Calculated properties

compound  space group  system  method  shortest Pb–Te separation, defect charge -1 [Å]  Pb dopant offset from the lattice site at q = -1 [Å]
rhombohedral Sb2Te3  R-3m  Pb on Sb's site  hybrid DFT (HSE06)  3.14  0.08